Simulation summary

Formula	Space group	Case	Functional	Remark	Overall reaction energy per atom removed [eV]
bulk GaF3	R-3c	etch reaction GaF3(s) + 3 Htfac(g) → Ga(tfac)3(g) + 3 HF(g) (tfac = trifluoroacetylacetonate)	HSE06-D3(BJ)//r2SCAN+rVV10	only r2SCAN+rVV10 has a lab check's verdict	1.26
SnF4(001) slab	-	reaction Sn* + 4 F* + 3 H2O(g) → Sn vacancy + SnF(OH)3(g) + 3 HF(g) at a top Sn atom (originally bonded to 6 F), surface unit cell of 1.65 nm²	HSE06-D3(BJ)//r2SCAN+rVV10	r2SCAN+rVV10 missed its lab check on which materials etch	4.72
MnCl2(10-14) slab	-	reaction Mn* + 2 Cl* + 2 CNCH3(g) → Mn vacancy + MnCl2(CNCH3)2(g) at a top Mn atom (originally bonded to 5 Cl), surface unit cell of 1.58 nm²	ωB97M-V//r2SCAN+rVV10	not checked against measurements	1.43
ScF3(100) at its fivefold site	-	reaction Sc* + 3 F* + 2 CH3COOH(g) → Sc vacancy + ScF(CH3COO)2(g) + 2 HF(g) at a top Sc atom (originally bonded to 5 F), surface unit cell of 1.62 nm²	HSE06-D3(BJ)//r2SCAN+rVV10	r2SCAN+rVV10 missed its lab check on which materials etch; includes a rearrangement of the surface; the vacancy's form may be peculiar to r2SCAN+rVV10	5.21